Calculations on GaSbSe5Sr2 (#36) with r2SCAN+rVV10 yield an electron density-of-states effective mass of 0.28 m_0, a CB effective density of states at 300 K of 3.7e+18 cm⁻³, a gap to the next-higher conduction band of 0.50 eV, a hole eff. mass of 0.56 m_0, a m*_DOS,h of 0.88 m_0 and a 300 K effective density of valence-band states NV of 2.1e+19 cm⁻³. With DFT (r2SCAN), we obtain for CaC4O4 (I41/amd) an electron density-of-states effective mass of 4.3 m_0, a CB effective density of states at 300 K of 2.2e+20 cm⁻³, a gap to the next-higher conduction band of 0.00 eV, a hole eff. mass of 4.1 m_0, a m*_DOS,h of 12 m_0 and a 300 K effective density of valence-band states NV of 9.9e+20 cm⁻³. With DFT (r2SCAN), we obtain for K3YSb2O6 (P-3m1) an electron density-of-states effective mass of 1.3 m_0, a CB effective density of states at 300 K of 3.5e+19 cm⁻³, a gap to the next-higher conduction band of 1.04 eV, a hole eff. mass of 1.4 m_0, a m*_DOS,h of 1.3 m_0 and a 300 K effective density of valence-band states NV of 3.9e+19 cm⁻³. Calculations on HgAu2O4 (mercury gold oxide) (#88) with DFT (r2SCAN) yield an electron density-of-states effective mass of 0.36 m_0, a CB effective density of states at 300 K of 5.4e+18 cm⁻³, a gap to the next-higher conduction band of 0.40 eV, a hole eff. mass of 1.9 m_0, a m*_DOS,h of 2.0 m_0 and a 300 K effective density of valence-band states NV of 6.9e+19 cm⁻³. Calculations on ordered Hf0.75Zr0.25O2 (#121) with DFT (r2SCAN) yield an electron density-of-states effective mass of 1.4 m_0, a CB effective density of states at 300 K of 4e+19 cm⁻³, a gap to the next-higher conduction band of 0.06 eV, a hole eff. mass of 2.0 m_0, a m*_DOS,h of 8.1 m_0 and a 300 K effective density of valence-band states NV of 5.8e+20 cm⁻³. With DFT (r2SCAN), we obtain for Ca3O8P2 (#38) an electron density-of-states effective mass of 0.66 m_0, a CB effective density of states at 300 K of 1.3e+19 cm⁻³, a gap to the next-higher conduction band of 0.45 eV, a hole eff. mass of 2.7 m_0, a m*_DOS,h of 3.8 m_0 and a 300 K effective density of valence-band states NV of 1.8e+20 cm⁻³. Calculations on ZnSnF4 (zinc tin fluoride) (#1) with DFT (r2SCAN) yield an electron density-of-states effective mass of 1.6 m_0, a CB effective density of states at 300 K of 5e+19 cm⁻³, a gap to the next-higher conduction band of 0.33 eV, a hole eff. mass of 2.0 m_0, a m*_DOS,h of 4.2 m_0 and a 300 K effective density of valence-band states NV of 2.2e+20 cm⁻³. Calculations on BaUSi2O8 (Cmcm) with DFT (r2SCAN) yield an electron density-of-states effective mass of 26 m_0, a CB effective density of states at 300 K of 3.3e+21 cm⁻³, a gap to the next-higher conduction band of 0.00 eV, a hole eff. mass of 7.6 m_0, a m*_DOS,h of 10 m_0 and a 300 K effective density of valence-band states NV of 8.4e+20 cm⁻³. Calculations on SrCaRu2O8 (strontium calcium ruthenium oxide) (#164) with DFT (r2SCAN) yield an electron density-of-states effective mass of 7.6 m_0, a CB effective density of states at 300 K of 5.2e+20 cm⁻³, a spacing of the two lowest conduction bands in the spin channel of the CBM of 0.03 eV, a hole eff. mass of 9.2 m_0, a m*_DOS,h of 14 m_0 and a 300 K effective density of valence-band states NV of 1.3e+21 cm⁻³. With DFT (r2SCAN), we obtain for CuNbO3 (copper niobium oxide) (#14) an electron density-of-states effective mass of 1.5 m_0, a CB effective density of states at 300 K of 4.6e+19 cm⁻³, a gap to the next-higher conduction band of 0.10 eV, a hole eff. mass of 3.2 m_0, a m*_DOS,h of 6.8 m_0 and a 300 K effective density of valence-band states NV of 4.4e+20 cm⁻³. With DFT (r2SCAN), we obtain for CaSnN2 (calcium tin nitride) (#122) an electron density-of-states effective mass of 0.28 m_0, a CB effective density of states at 300 K of 3.6e+18 cm⁻³, a gap to the next-higher conduction band of 2.83 eV, a hole eff. mass of 1.2 m_0, a m*_DOS,h of 2.0 m_0 and a 300 K effective density of valence-band states NV of 7.3e+19 cm⁻³. With DFT (r2SCAN), we obtain for BiBrMgS2 (#12) an electron density-of-states effective mass of 0.81 m_0, a CB effective density of states at 300 K of 1.8e+19 cm⁻³, a gap to the next-higher conduction band of 0.45 eV, a hole eff. mass of 1.7 m_0, a m*_DOS,h of 2.4 m_0 and a 300 K effective density of valence-band states NV of 9.6e+19 cm⁻³. Calculations on NASICON-type AgO12P3Ti2 with DFT (r2SCAN) yield an electron density-of-states effective mass of 16 m_0, a CB effective density of states at 300 K of 1.7e+21 cm⁻³, a gap to the next-higher conduction band of 0.00 eV, a hole eff. mass of 3.8 m_0, a m*_DOS,h of 6.6 m_0 and a 300 K effective density of valence-band states NV of 4.3e+20 cm⁻³. Calculations on BaGaAs (barium gallium arsenide) (#8) with r2SCAN+rVV10 yield an electron density-of-states effective mass of 0.81 m_0, a CB effective density of states at 300 K of 1.8e+19 cm⁻³, a gap to the next-higher conduction band of 0.54 eV, a hole eff. mass of 0.65 m_0, a m*_DOS,h of 0.69 m_0 and a 300 K effective density of valence-band states NV of 1.4e+19 cm⁻³. Calculations on Cl2ITl (#194) with r2SCAN+rVV10 yield an electron density-of-states effective mass of 2.6 m_0, a CB effective density of states at 300 K of 1.1e+20 cm⁻³, a gap to the next-higher conduction band of 0.34 eV, a hole eff. mass of 2.3 m_0, a m*_DOS,h of 4.4 m_0 and a 300 K effective density of valence-band states NV of 2.3e+20 cm⁻³. Calculations on C10H8AuCl2N3O3 (C2/c) with r2SCAN+rVV10 yield an electron density-of-states effective mass of 13 m_0, a CB effective density of states at 300 K of 1.2e+21 cm⁻³, a gap to the next-higher conduction band of 0.00 eV, a m*_DOS,h of 34 m_0, a 300 K effective density of valence-band states NV of 5e+21 cm⁻³ and a VB1–VB2 splitting of 0.00 eV. With DFT (r2SCAN), we obtain for Ac2H4Se (#166) an electron density-of-states effective mass of 5.3 m_0, a CB effective density of states at 300 K of 3e+20 cm⁻³, a gap to the next-higher conduction band of 0.27 eV, a hole eff. mass of 0.71 m_0, a m*_DOS,h of 0.97 m_0 and a 300 K effective density of valence-band states NV of 2.4e+19 cm⁻³. Calculations on C8H5NOS2 (#33) with r2SCAN+rVV10 yield an electron density-of-states effective mass of 3.7 m_0, a CB effective density of states at 300 K of 1.8e+20 cm⁻³, a gap to the next-higher conduction band of 0.00 eV, a hole eff. mass of 11 m_0, a m*_DOS,h of 18 m_0 and a 300 K effective density of valence-band states NV of 1.8e+21 cm⁻³. With r2SCAN+rVV10, we obtain for C12H14N2OS (#2) an electron density-of-states effective mass of 8.7 m_0, a CB effective density of states at 300 K of 6.4e+20 cm⁻³, a gap to the next-higher conduction band of 0.02 eV, a hole eff. mass of 9.4 m_0, a m*_DOS,h of 9.2 m_0 and a 300 K effective density of valence-band states NV of 7e+20 cm⁻³. Calculations on CaMgVF6 (calcium magnesium vanadium fluoride) (#163) with r2SCAN+U yield an electron density-of-states effective mass of 0.35 m_0, a CB effective density of states at 300 K of 5.3e+18 cm⁻³, a spacing of the two lowest conduction bands in the spin channel of the CBM of 1.16 eV, an absolute energy difference between the majority- and minority-spin conduction band edges of 0.26 eV, a m*_DOS,h of 43 m_0 and a 300 K effective density of valence-band states NV of 7e+21 cm⁻³. Calculations on CsGdCoO3 (cesium gadolinium cobalt oxide) (#63) with r2SCAN+U yield an electron density-of-states effective mass of 1.8 m_0, a CB effective density of states at 300 K of 6.3e+19 cm⁻³, a spacing of the two lowest conduction bands in the spin channel of the CBM of 0.84 eV, an absolute energy difference between the majority- and minority-spin conduction band edges of 1.26 eV, a hole eff. mass of 2.1 m_0 and a m*_DOS,h of 2.6 m_0. Calculations on FrTlI2 (R-3m) with r2SCAN+rVV10 yield an electron density-of-states effective mass of 0.46 m_0, a CB effective density of states at 300 K of 7.7e+18 cm⁻³, a gap to the next-higher conduction band of 1.29 eV, a hole eff. mass of 1.9 m_0, a m*_DOS,h of 5.8 m_0 and a 300 K effective density of valence-band states NV of 3.5e+20 cm⁻³. With DFT (r2SCAN), we obtain for As2La4O3S6 (#45) an electron density-of-states effective mass of 1.0 m_0, a CB effective density of states at 300 K of 2.6e+19 cm⁻³, a gap to the next-higher conduction band of 0.39 eV, a hole eff. mass of 2.2 m_0, a m*_DOS,h of 1.9 m_0 and a 300 K effective density of valence-band states NV of 6.4e+19 cm⁻³. With r2SCAN+U, we obtain for HfMnO8Sb2 (#65) an electron density-of-states effective mass of 0.38 m_0, a CB effective density of states at 300 K of 5.9e+18 cm⁻³, a spacing of the two lowest conduction bands in the spin channel of the CBM of 2.07 eV, a hole eff. mass of 8.5 m_0, a m*_DOS,h of 8.9 m_0 and a 300 K effective density of valence-band states NV of 6.7e+20 cm⁻³. Calculations on Sr2VMoO6 (strontium vanadium molybdenum oxide) (#67) with r2SCAN+U yield an electron density-of-states effective mass of 2.2 m_0, a CB effective density of states at 300 K of 8.2e+19 cm⁻³, a spacing of the two lowest conduction bands in the spin channel of the CBM of 0.00 eV, a hole eff. mass of 2.7 m_0, a m*_DOS,h of 3.7 m_0 and a 300 K effective density of valence-band states NV of 1.8e+20 cm⁻³. With r2SCAN+rVV10, we obtain for At2Ca2Cl5Cs3 (#139) an electron density-of-states effective mass of 0.39 m_0, a CB effective density of states at 300 K of 6.1e+18 cm⁻³, a gap to the next-higher conduction band of 0.00 eV, a hole eff. mass of 2.1 m_0, a m*_DOS,h of 5.1 m_0 and a 300 K effective density of valence-band states NV of 2.9e+20 cm⁻³. With DFT (r2SCAN), we obtain for LiMgAs (F-43m) an electron density-of-states effective mass of 0.68 m_0, a CB effective density of states at 300 K of 1.4e+19 cm⁻³, a gap to the next-higher conduction band of 1.87 eV, a hole eff. mass of 0.63 m_0, a m*_DOS,h of 2.5 m_0 and a 300 K effective density of valence-band states NV of 9.8e+19 cm⁻³. Calculations on S4SiSr2 (#62) with r2SCAN+rVV10 yield an electron density-of-states effective mass of 2.4 m_0, a CB effective density of states at 300 K of 9.2e+19 cm⁻³, a gap to the next-higher conduction band of 0.00 eV, a hole eff. mass of 1.7 m_0, a m*_DOS,h of 3.0 m_0 and a 300 K effective density of valence-band states NV of 1.3e+20 cm⁻³. With DFT (r2SCAN), we obtain for Al2Li2S3Se (#5) an electron density-of-states effective mass of 0.43 m_0, a CB effective density of states at 300 K of 7e+18 cm⁻³, a gap to the next-higher conduction band of 0.68 eV, a hole eff. mass of 2.0 m_0, a m*_DOS,h of 5.4 m_0 and a 300 K effective density of valence-band states NV of 3.1e+20 cm⁻³. Calculations on Rb2NaLiTe2 (Ibam) with r2SCAN+rVV10 yield an electron density-of-states effective mass of 0.25 m_0, a CB effective density of states at 300 K of 3.1e+18 cm⁻³, a gap to the next-higher conduction band of 0.60 eV, a hole eff. mass of 1.5 m_0, a m*_DOS,h of 3.2 m_0 and a 300 K effective density of valence-band states NV of 1.4e+20 cm⁻³. Calculations on PtRuO4 (platinum ruthenium oxide) (#109) with DFT (r2SCAN) yield an electron density-of-states effective mass of 2.4 m_0, a CB effective density of states at 300 K of 9.4e+19 cm⁻³, a spacing of the two lowest conduction bands in the spin channel of the CBM of 0.40 eV, a hole eff. mass of 1.5 m_0, a m*_DOS,h of 2.4 m_0 and a 300 K effective density of valence-band states NV of 9.4e+19 cm⁻³. With DFT (r2SCAN), we obtain for PmSmY2N4 (P2/m) an electron density-of-states effective mass of 0.51 m_0, a CB effective density of states at 300 K of 9.1e+18 cm⁻³, a gap to the next-higher conduction band of 0.00 eV, a hole eff. mass of 0.50 m_0, a m*_DOS,h of 1.0 m_0 and a 300 K effective density of valence-band states NV of 2.5e+19 cm⁻³.